Calculated properties

At the mTASK level, Mn4N (Pm-3m) shows a density of states within about 0.2 eV of the Fermi level of 0.703 states/eV per atom, a spin polarisation near the Fermi level of 4.26 % and a largest spin moment on one atom of 3.854 μB. When it is measured, the ordered moment is 3.53 μB (antiperovskite, powder, for Mn, 300 K, corner site Mn(I), neutron diffraction).